When BaFePdP₂ (F222) (at the lattice parameters of BaFeNiP₂) is calculated with r2SCAN, the average DOS within approximately ±0.4 eV of the Fermi level is 0.790 states/eV per atom, the polycrystalline Poisson's ratio ν (Hill average) is 0.279, the polycrystalline longitudinal sound velocity is 5.006 km s⁻¹, the transverse elastic wave velocity in the polycrystal is 2.770 km s⁻¹ and the Debye temperature from elastic constants is 346.6 K.
We ran WC on pyrochlore bismuth iridate ((111) in-plane biaxial strain of +1.5%, no out-of-plane cell relaxation) and found that its average DOS within approximately ±0.4 eV of the Fermi level is 0.352 states/eV per atom, its E_strained − E_unstrained is 7.356 meV atom⁻¹ and its avg. in-plane stress (+ = tension) is 6.482 GPa.
We ran LDA on Y₆AsP₄Bi (C2/m) (ε_[001] = +0.8%, uniaxial) and found that its average DOS within approximately ±0.4 eV of the Fermi level is 0.158 states/eV per atom.
We ran HSE12 on La₄Zn₄SiGe₃ (C2) and found that its average DOS within approximately ±0.4 eV of the Fermi level is 0.342 states/eV per atom.